Compound & Symmetry & Case & Functional & Result \\
\hline
tetragonal TiGeSb (100) surface & P4/nmm & 5.5 Å film & DFT-LDA & work function 4.34 eV \\
ZrTaC2 & R-3m & neutral Zr vacancy, 28-atom cell, from the pure elements & PET-OMAD-S (machine-learned potential) & formation energy 6.70 eV \\
Ti3S5Se & - & neutral Ti vacancy (V_Ti) (next to 6 S) in a sheet, 27-atom cell, from the pure elements & PET-OMat-S (machine-learned potential) & formation energy 5.57 eV \\
monoclinic InSc5N6 & C2/m & - & GGA-PBE & formation energy -1.52 eV/atom \\
orthorhombic AgCa (100) surface & Cmcm & 6.1 Å film & vdW-DF-C09 & density of states within about 0.2 eV of the Fermi level 0.585 states/eV per atom \\
AsN & - & 2D slab & GGA-PBE & lattice constant a 2.961 Å; lattice constant b 4.190 Å; mean distance to the nearest neighbour 1.901 Å; height between the outermost atoms 2.126 Å; mean distance from As to its 3 nearest neighbours 1.919 Å \\
WP & I41md & (110) surface, 5.7 Å film & GGA-PBEsol & density of states within about 0.2 eV of the Fermi level 0.797 states/eV per atom \\
sinoite (Si2N2O) & - & (110) face, 18.9 Å film & r²SCAN & mean distance to the nearest neighbour 1.655 Å; distance between the film's outermost nuclei 17.16 Å; shortest distance between two atoms 1.596 Å \\
tetragonal NbPO5 & P4/nmm & neutral O interstitial (O_i), 28-atom cell & GGA-PBEsol & largest shift of a host atom 0.514 Å \\
tetragonal ordered Sn0.2Si0.8C & I-4m2 & In at the Sn position (In_Sn), 1 in 5 & GGA-PBE & lattice constant a 3.176 Å; lattice constant c 22.88 Å; mean distance from the doped site to its 4 nearest neighbours 2.182 Å; change in volume per atom 0.073 % \\
tetragonal Hf2Ge & I4/mcm & neutral Hf vacancy (V_Hf), 24-atom cell & r²SCAN & density of states within about 0.4 eV of the Fermi level 0.598 states/eV per atom \\
orthorhombic PdWSi (010) surface & Pnma & 7.3 Å film & GGA-PBE & mean distance to the nearest neighbour 2.413 Å; distance between the film's outermost nuclei 5.760 Å; shortest distance between two atoms 2.375 Å \\
trigonal NbTaHfC3 (11-20) surface & P3m1 & 8.0 Å film & GGA-PBEsol & density of states within about 0.2 eV of the Fermi level 0.359 states/eV per atom \\
tetragonal NbP (110) surface & I41md & 10.6 Å film & GGA-PBEsol & work function 3.91 eV \\
Li2SbAsO6 & R3 & - & GGA-PBEsol & mean electron effective mass 0.46 m_e \\
InGaSe2 & Cm & sheet, 1 layer & rVV10 & cleavage energy 0.41 J/m2 \\